Simulation summary

formula  system  functional  remark  result
vitreous Hf2Si2O5N2  reaction Si-N + HBr → Si-Br + H-N of one molecule with one Si-N bond, for a single 1.78 Å bond selected for its low transition-state energy, attacked Si coordinated by 2 O and 2 N, leaving N by 1 Si and 3 Hf at 98°, 112° and 136° to that bond  PBE0-D3(BJ) on r²SCAN+rVV10 geometries  a learned potential made the glass  calculated Γ-point band gap of the cell before the molecule is introduced 4.96 eV; calculated Γ-point electronic gap of the cell in the initial state (molecule in place, not yet reacted) 4.97 eV; calculated Γ-point band gap of the product supercell 5.14 eV
vitreous CaMgSi2O6  reaction Ca-O + HF → Ca-F + H-O of one molecule with one Ca-O bond, at one 2.29 Å bond picked for a low transition state, with the attacked Ca bonded to 7 O, and the leaving O to 1 Si, 1 Mg and 1 Ca at angles of 93° and 143° to the bond  r²SCAN+rVV10  a learned potential made the glass  calculated Γ-point band gap of the cell before the molecule is introduced 4.73 eV
vitreous In2O3  reaction In-O + HBr → In-Br + H-O of one molecule with one In-O bond, for one 2.24 Å bond chosen as representative, with 6 O around the In under attack and 4 In around the leaving O, at 90°, 110° and 167° to the bond  PBE0-D3(BJ) on r²SCAN+rVV10 geometries  a learned potential made the glass  calculated Γ-point band gap of the cell before the molecule is introduced 2.84 eV